DFT results

Within r2SCAN on HSE06 geometries, the Be(Ga)–Mn(Ga) complex in gallium nitride GaN (charge -1, spin 2, about Cs symmetry, nucleus: Mn with 4 N at 1.92 to 2.04 Å, part of the defect and with the most spin) (remark: not checked against measurements) is found to have an e²Qq/h (⁵⁵Mn) of 71.6 MHz.